Computed values

Formula	Space group	System	Theory	Remark	Result
α-quartz SiO<sub>2</sub>	P3<sub>2</sub>21	C-on-Si substitution adjacent to a S-on-O substitution, charge +1, spin 1/2, about C1 symmetry	DD-PBE0 on HSE06 geometries	-	summed spin population Σρ(C) 0.00 electrons; summed spin population Σρ(O) 0.10 electrons; summed spin population Σρ(S) 0.89 electrons; summed spin population Σρ(Si) 0.01 electrons
the aqueous cleavage of the Si-O bond of Si(OH)3-OB(OH)3⁻ (a cluster model of borosilicate glass) by HO2⁻ (keeping its O-O bond)	-	3 further explicit waters, etchant at 1 mol/L, associative path	ωB97M-V/SMD//B3LYP-D4	this method missed its lab check; the change with temperature is unreliable; continuum solvation is poor at so high a charge	maximum Gibbs energy rise from the reactants or any minimum to a later transition state at 80 °C 75.3 kJ/mol; log10(k<sub>Eyring</sub>/s⁻¹) per bond at 80 °C with 1 mol/L etchant 1.7
amorphous mixed oxide of indium, gallium and zinc in the atomic proportions 1:3:6	-	O atom (of a hydroxyl; neighbours Ga at 1.93 Å (which has 4 O), Zn at 2.09 Å (4 O); H at 0.971 Å; 0.97 Å from the defect) at interstitial H (charge +1; as a hydroxyl; nearest metals Ga at 2.5 Å, Zn at 2.6 Å, In at 3.0 Å, Zn at 3.0 Å and Zn at 3.1 Å), 1 eV broadening, energy scale calibrated to ZnO's measured peak	r²SCAN with a full core hole	such values missed their lab check; a learned potential made the glass	E<sub>onset</sub> (O K-edge, σ = 0.25 Mb) 533.72 eV; O K-edge absorption centroid position in the 528–548 eV window 539.14 eV; energy of the absorption maximum in the single-peaked O K-edge spectrum 536.0 eV
solid Fe(C5H4Br)2 (C5H4Br has SMILES Brc1ccc[cH-]1)	-	molecular crystal, space group P21, 2 formula units per primitive cell	r²SCAN-D4//rev-vdW-DF2	the same calculation in rev-vdW-DF2 missed its lab check on differences between like compounds	electronic energy change on sublimation (no vibrational terms) 87.6 kJ/mol; molar sublimation enthalpy Δ_subH_m(298 K) 83.1 kJ/mol; change in D4 dispersion energy on sublimation (static, gas minus crystal) 54.7 kJ/mol
GaAs	-	Se-on-As substitution adjacent to an interstitial H atom, net spin 0 μB at charge +2 and 1 μB at charge +1, in a metastable form at charge +1	DD-r²SCAN	one charge is never the lowest (negative U); the pair isn't bound at some charges; from an extrapolated curve; such barriers missed their lab check, and real ones can be far lower	ΔE<sub>b</sub> for electron capture, q = +2 (classical, from potential energy curves along the configuration coordinate) 0.03 eV
P21/c monoclinic HfO<sub>2</sub> in which S occupies 3.12% of the anion sites	-	stress-free, Hf32O62S2 cell	DFT-r2SCAN	not checked against measurements	average high-frequency dielectric constant ε<sub>∞</sub> 4.77
amorphous InGaO_x (In/Ga = 3/1)	-	O atom (bonded to 3 In and 1 Ga; 3.03 Å from the defect) at an O vacancy (charge 0; the missing O was bonded to 4 In; nearest metals In at 1.5 Å, In at 2.2 Å, In at 2.2 Å, In at 2.5 Å and In at 3.7 Å)	DFT-r2SCAN	not checked against measurements; a learned potential made the glass; with the core hole its sign may differ	O 1s binding energy shift in the initial-state approximation, relative to the O mean in the pristine film 0.43 eV; ΔE<sub>B</sub>(O 1s, initial state) with respect to the same site in the defect-free cell 0.00 eV
elementary step Ta(CH<sub>3</sub>O)(NH<sub>2</sub>)(ad) → Ta(NH<sub>2</sub>)(ad) + CH<sub>3</sub>O(ad) on ε-TaN(10-11) terminated by N atoms	-	-	rev-vdW-DF2	this method missed its lab check	energy barrier for the surface reaction from the adsorbed initial state 0.99 eV
near-interface O vacancy in GeO<sub>2</sub>/Ge(001)	-	2.7 Å into the amorphous GeO2 from interface 1, at a site bonded to 2 Ge, Fermi level at the VBM of Ge, against O2 molecules	HISS	one site in one model; includes a wider rearrangement of the stack; its rebonding leaves an atom further out short of a bond; not converged with the cell's size; not checked against measurements	defect formation energy E<sub>f</sub> for q = -2 5.55 eV
non-crystalline Ga<sub>2</sub>O<sub>3</sub>	-	O atom (bonded to 3 Ga; 3.12 Å from the defect) at interstitial H (charge +1; as a hydroxyl; nearest metals Ga at 2.3 Å, Ga at 2.3 Å, Ga at 2.5 Å, Ga at 2.5 Å and Ga at 3.1 Å)	DFT-r2SCAN	such values missed their lab check; a learned potential made the glass	C_Q (e²qQ/h) of ¹⁷O 4.25 MHz; η<sub>Q</sub> 0.72
interstitial H near the interface of amorphous SiO2 on β-Ga2O3(010)	-	1.6 Å into the amorphous SiO2 from interface 2, bonded to 1 O at charge +1, bonded to 1 Ga at charge -1	DFT-r2SCAN	one site in one model; includes a wider rearrangement of the stack; its depth differs with its charge; the same calculation in HSE06 missed its lab check	charge transition level (CTL) +1/-1 with the β-Ga<sub>2</sub>O<sub>3</sub> VBM set to zero 2.41 eV
hydroxyl-terminated wurtzite ZnO(0001) with bridging OH at a surface density of 5.6 nm⁻²	-	C atom (in C4H10Al; bonded to 2 H, C and Al; C-C 1.54 Å, C-Al 1.97 Å) of reacted AlEt3 (split into C4H10Al (on O) and C2H5 (on Zn)), coverage 0.92 per nm²	PBEsol ΔSCF on r²SCAN+rVV10 geometries	not checked against measurements; the slab has an unscreened polarization field; other products may be lower	ΔBE(C 1s) vs. C bonded to 2 H, C and Al in AlEt3(g) -2.59 eV